Computed values

Task: estimate the optB88-vdW//rev-vdW-DF2 result for CH2CHCC* dissociation to CHCHCC* + H* at the (100) surface of rhodium (remark: the same calculation in rev-vdW-DF2 missed its lab check).
Answer: barrier height from the adsorbed reactant to the transition state 0.47 eV

Task: estimate the r²SCAN+rVV10//rev-vdW-DF2 result for H abstraction from adsorbed SiHOC(CH3)(CHC(CH3)(O)), giving SiOC(CH3)(CHC(CH3)(O))* + H*, on Co/Si-terminated CoSi2(110) (remark: the same calculation in rev-vdW-DF2 missed its lab check).
Answer: barrier height from the adsorbed reactant to the transition state 0.64 eV

Task: estimate the rev-vdW-DF2 result for the reaction Ru(EtCp)(dmpd)* → Ru(CH3C(CH2)CHC(CH2)CH2)(EtCp)* + H* on Ru(10-15) precovered with 1.2 (EtCp) per nm² (1.69 nm² cell, dmpd: 2,4-dimethylpentadienyl) (remark: this method missed its lab check on clean surfaces' barriers).
Answer: barrier height from the adsorbed reactant to the transition state 0.68 eV and ETS relative to the gas-phase reactant -3.09 eV

Task: estimate the r²SCAN+rVV10//rev-vdW-DF2 result for the reaction Al(EtCp)Cl* → AlCl* + (EtCp)* on Al-terminated Ni2Al3(10-11) (remark: the same calculation in rev-vdW-DF2 missed its lab check; DFT didn't follow the whole path).
Answer: barrier height from the adsorbed reactant to the transition state 0.61 eV

Q: What does rev-vdW-DF2 give for the ligand dissociation step Al(CH3CH(CH2)CH3)(CH2CHCH2)_ads → Al(CH3CH(CH2)CH3)_ads + CH2CHCH2_ads on the Al-terminated NiAl(100) slab (remark: this method missed its lab check)?
A: The barrier height from the adsorbed reactant to the transition state is 0.53 eV.

Task: estimate the RPBE//rev-vdW-DF2 result for CHOH* → HCO* + H* on Hf/N-terminated HfN(100).
Answer: barrier height from the adsorbed reactant to the transition state 0.65 eV

Q: What does optB88-vdW//rev-vdW-DF2 give for CF3C(O)2CC(CF3)O* dissociation to CF3C(O)CC(CF3)O* + O* at the (100) surface of iridium (remark: the same calculation in rev-vdW-DF2 missed its lab check)?
A: The barrier height from the adsorbed reactant to the transition state is 0.21 eV.

Task: estimate the r²SCAN+rVV10//rev-vdW-DF2 result for the surface reaction Ni(CH2CHCH2)2(ads) → Ni(CH2CHCH2)(CH2CHCH)(ads) + H(ads) on Ni/Si-terminated NiSi(111) with 2.6 Si adatoms per nm² (slab cell with a surface area of 1.16 nm²) (remark: the same calculation in rev-vdW-DF2 missed its lab check on clean surfaces' barriers; the barrier may be too low, as DFT didn't follow the whole path).
Answer: barrier height from the adsorbed reactant to the transition state 1.38 eV and ETS relative to the gas-phase reactant -0.60 eV

Q: What does optB88-vdW//rev-vdW-DF2 give for the splitting of H2* into 2 H* on Al-terminated Al3Ta(110) with Cl precoverage of 8.6 per nm² (slab cell with a surface area of 1.4 nm²) (remark: the same calculation in rev-vdW-DF2 missed its lab check on clean surfaces' barriers; the surface itself rearranges; the layer has a lower arrangement that the search missed; may include a further rebuilding of the surface; the saddle is mainly another motion than the bond's breaking)?
A: The barrier height from the adsorbed reactant to the transition state is 0.83 eV.

Task: estimate the r²SCAN+rVV10//rev-vdW-DF2 result for the reaction H2O* → OH* + H* on Mo(321) precovered with 2.7 CH2CHCH2 per nm² (1.11 nm² cell) (remark: the same calculation in rev-vdW-DF2 missed its lab check on clean surfaces' barriers; the layer rearranges into a higher form than its reference, and a lower one may exist).
Answer: barrier height from the adsorbed reactant to the transition state 0.16 eV

Q: What does rev-vdW-DF2 give for the reaction Co(tmeda)(C2H5)Cl* → Co(tmeda)(C2H4)Cl* + H* on Co(0001) (tmeda: tetramethylethylenediamine) (remark: this method missed its lab check; the barrier may be far too high, as the path may not begin at the reactant's lowest pose; further bonds break past the saddle)?
A: The barrier height from the adsorbed reactant to the transition state is 1.46 eV.

Task: estimate the RPBE//rev-vdW-DF2 result for the reaction C6H6* → cyclo[CCHCHCHCHCH]* + H* on Si-terminated tetragonal WSi2(112) precovered with 14.5 Si per nm² (slab cell with a surface area of 1.24 nm²) (remark: the layer rearranges into a lower form than its reference; an adsorbed state may be short-lived; the search may have missed a lower arrangement of the layer; the reactant is unbound in this method, so this means little).
Answer: barrier height from the adsorbed reactant to the transition state 0.81 eV